| Formula | Symmetry | Functional | Result |
|---|---|---|---|
| alpha-NaFeO2-type KBiS₂ | - | r2SCAN meta-GGA | conduction-band density of states effective mass 0.467 m0; effective electron mass mn* in the direction of lowest mass 0.20 m0; electron effective mass in the heaviest direction 3.24 m0; energy of the next band above the CBM at the same k-point, relative to the CBM 1.42 eV; hole density-of-states effective mass 15.519 m0; lowest hole effective mass in any crystal direction 1.215 m0 |
| Ti6IrPb | Pm-3 | r2SCAN meta-GGA | volume 17 Å³/atom |